First-principles data

compound; space group; case; experiment; theory; work function [eV]
ordered W0.5Mo0.5; -; (001)-oriented film, ~13 Å slab cut parallel to the {110} planes of the cubic parent structure; -; r2SCAN; 4.77
NaCl-type yttrium monobismuthide; -; (001) facet, 15.6 Å thick film; -; PBEsol; 4.10
AlAg; R-3m; (11-20) facet, 5.9 Å thick film; -; optB88-vdW; 4.21
InAu2Sb; P2_1/m; (100) facet, 11.2 Å thick film; -; r2SCAN+SOC; 4.56
Th3Ge2; P4/mbm; (101) facet, 7.3 Å thick film; -; PBEsol; 3.34
Sn4Pd; Ccce; (001) facet, 9.8 Å thick film; -; PBE; 4.27
WTe2; -; sheet; -; PBE; 4.39
ruthenium metal (Ru); Fm-3m; (111) facet, 13.0 Å thick film; Ru (hcp, P63/mmc): work function 4.71 eV (298 K); revPBE; 4.83